Simulation summary

Ga3AlP3Sb (space group Amm2, No. 38), Ti on the Al site, substitution level 1/4; SevenNet-l3i5 (machine-learned potential); substitutional energy: -0.03 eV